Q: What does r2SCAN meta-GGA give for TaLu3O7 (C2221)?
A: The energy above hull is 14 meV/atom, the cohesive energy is 7.37 eV/atom, the density is 9.68 g/cm³ and the formation energy with spin-orbit coupling is -3.658 eV/atom.

Q: What does r2SCAN+rVV10 give for Sr3Y2UP6 (C2/m)?
A: The energy above hull is 26 meV/atom, the cohesive energy is 4.95 eV/atom, the density is 4.74 g/cm³ and the formation energy with spin-orbit coupling is -1.486 eV/atom.

Q: What does r2SCAN meta-GGA give for GaBi3O6 (Cmc21)?
A: The energy above hull is 58 meV/atom, the cohesive energy is 4.11 eV/atom, the density is 8.56 g/cm³ and the formation energy with spin-orbit coupling is -1.292 eV/atom.

Task: estimate the r2SCAN+rVV10 result for SnKAs (P63mc).
Answer: energy above hull 0.0 meV/atom, cohesive energy 2.99 eV/atom, density 4.16 g/cm³ and formation energy with spin-orbit coupling -0.503 eV/atom